When an O atom (bonded to 3 In and 1 Zn; 3.69 Å from the defect) at an O vacancy (charge 0; the missing O was bonded to 2 In and 1 Zn; nearest metals Zn at 1.7 Å, In at 1.7 Å, In at 2.1 Å, In at 3.2 Å and In at 3.4 Å) in amorphous In-Zn-O with In:Zn = 1:1 is calculated with r2SCAN (remark: such values missed their lab check; a learned potential made the glass; the sign means little, as η is near 1), the C_Q (e²qQ/h) of ¹⁷O is 1.96 MHz and the quadrupolar asymmetry parameter ηQ is 0.97.

When W-substitutional Sb in freestanding ML 2H-WS2 is calculated with r2SCAN+rVV10 with spin–orbit coupling (remark: such values missed their lab check), the E(2-/1-) - E_VBM is 2.29 eV, the E_CBM - E(2-/1-) is -0.58 eV and the CTL (-1/-2) w.r.t. vacuum is -3.43 eV.

We ran r2SCAN-D4//ωB97X-D3(BJ) on dissociative electron capture by gaseous FeF2 to give FeF + F⁻ (remark: not checked against measurements; a ground state's spin is unsure) and found that its Eth (thermochemical, 0 K) is 2.46 eV.

We ran transition-state theory on r2SCAN-D4//PBE0-D3(BJ) on the gas-phase reaction Ru(MeCp)(dmpd) + H2 → Ru(MeCp)H + Hdmpd (dmpd: 2,4-dimethylpentadienyl) (remark: not checked against measurements; the saddle lies below the separated products; oxidative addition wasn't searched) and found that its common logarithm of the pseudo-unimolecular rate constant in s⁻¹ at 200 °C with the co-reactant at 100 Pa is -18.4, its common logarithm of the pseudo-unimolecular rate constant in s⁻¹ at 300 °C with the co-reactant at 100 Pa is -13.1 and its common logarithm of the pseudo-unimolecular rate constant in s⁻¹ at 400 °C with the co-reactant at 100 Pa is -9.4.

When t-BaTiO3(001) (space group P4mm) between Ir-terminated IrAl(001) electrodes in short circuit (17-cation-layer film, BaO termination, CsCl-structured IrAl strained to the film lattice, abrupt monodomain model) is calculated with r2SCAN+rVV10 (remark: not checked against measurements), the mean bulk cation–anion polar displacement along the out-of-plane direction is 0.14 Å.

When Pca2_1 Hf0.5Zr0.5O2:(Al,Si) with 6.25% Al and 3.12% Si on the cation sublattice and 1.56% charge-compensating V_O on the O sublattice (no applied stress, one SQS realization with cell contents Zr15Hf14Al2SiO63) is calculated with r2SCAN+rVV10 (remark: the polar phase is strongly distorted), the effective coordination number of silicon is 5.8, the average bond length of Si is 1.807 Å, the effective coordination number of oxygen is 3.1 and the average bond length of O is 2.089 Å.

When CH3CH2CH_ads on cobalt (0001) is calculated with rev-vdW-DF2, the shortest adsorbate-to-substrate C–Co bond distance is 1.95 Å, the shortest adsorbate-to-substrate H–Co bond distance is 1.65 Å, the longest C–H bond in the adsorbed species is 1.21 Å and the longest C-C bond length in the adsorbate is 1.53 Å.

We ran r2SCAN ΔSCF on r2SCAN+rVV10 geometries on a Cl atom (in ClOS; bonded to S, and to Hf of the surface) of reacted SOCl2 (split into ClOS (on Hf and O) and Cl (on Hf)) on hydroxylated monoclinic HfO2(-111), with 2.3 terminal OH and 2.3 bridging OH per nm² (coverage 0.76 per nm²) (remark: its lab check passed, but had no case like this; other products may be lower) and found that its Cl 2p3/2 core-electron binding energy (CEBE) from the adsorbate-free substrate's vacuum level on a scale anchored to one measured line is 204.22 eV.

We ran r2SCAN on chlorine on the nitrogen site (Cl_{N}) in c-BN and found that its nearest-neighbour distance dNN of Cl (neighbour: B), charge +2 is 1.85 Å, its off-centre displacement of the Cl atom at charge +2 is 0.01 Å, its nearest-neighbour distance dNN of Cl (neighbour: B), charge +1 is 1.82 Å, its off-centre displacement of the Cl atom at charge +1 is 0.01 Å, its nearest-neighbour distance dNN of Cl (neighbour: B), charge 0 is 1.83 Å and its off-centre displacement of the Cl atom at charge 0 is 0.04 Å.

We ran r2SCAN+rVV10 on a parallel bilayer of MoSe2 with its upper layer shifted 5/12 of the cell's long diagonal from AbA AbA stacking (at +1% biaxial strain, sites lettered from the bottom, anions in capitals, AbA BcB is at 1/3) (remark: not checked against measurements) and found that its total energy minus that of the AbA BcB stacking sequence is 9.00 meV per unit cell, its interlayer spacing d (between the facing atomic planes) is 3.303 Å and its electrostatic potential step Δφ across the slab (vacuum above minus below) is -33.0 mV.

When the oxidative addition reaction MoCl4 + NH3 → MoH(NH2)Cl4 in the gas phase is calculated with PW6B95-D3(BJ)//ωB97X-D3(BJ) (remark: the same calculation in ωB97M-V missed its lab check on activation energies), the activation enthalpy ΔH‡ at 298 K for the triplet pathway from isolated reactants is 250.6 kJ mol⁻¹.

We ran rev-vdW-DF2 with HSE06 band edges on hydrogen on the arsenic site (H_{As}) in ordered In0.75Al0.25As (No. 215) (ordered alloy, chemical potentials referenced to the elemental phases) (remark: not checked against measurements) and found that its defect formation energy with EF halfway between the VBM and CBM is 2.00 eV and its most stable charge state with the Fermi level at midgap is 0.00 e.

We ran ωB97M(2)//PBE0-D3(BJ) on the gas-phase reaction Zn(NMe2)2 → ZnH(NMe2) + MeN=CH2 (remark: not checked against measurements) and found that its one-step enthalpic barrier at 298 K is 179.6 kJ mol⁻¹.

We ran r2SCAN on an oxygen divacancy (V_{O}–V_{O}) in ordered Hf0.5Zr0.5O2 (No. 7) (chemically ordered alloy, most stable configuration at every charge state) (remark: its two charges lie on unlike sites or axes; not checked against measurements) and found that its E(0/1+) - E_VBM is 3.15 eV, its ∂(ε(+1/0) − E_VBM)/∂P is -6 meV/GPa and its pressure coefficient of the depth of the (+1/0) charge transition level below the conduction band edge is 19 meV/GPa.

We ran r2SCAN+rVV10 on O3 adsorbed at the bare TiN(111) surface terminated by Ti atoms (coverage 1.08 per nm², reacted: split into 3 × O (on Ti), 2 O-O bonds opened) (remark: may include a change of the slab's magnetic state; the slab's magnetism is unchecked; the slab's magnetism is probably much exaggerated) and found that its shortest O(adsorbate)-Ti(surface) bond length is 1.93 Å.

We ran HSE06 on W on Zr's site in monoclinic ZrO2 (P21/c) (in its lowest form at each charge) (remark: not checked against measurements) and found that its relaxation volume at charge +2, Fermi level at the top of the valence band is -4.6 Å^3, its relaxation volume for q = +2, EF at the CBM is -5.7 Å^3, its biaxial strain coefficient of the formation energy ((001) plane, tensile strain positive) in charge state +2, Fermi energy at the valence-band maximum is 178 meV/% and its strain derivative of the defect formation energy under uniaxial tension along [100], charge state +2, Fermi level at the VBM is 99 meV/%.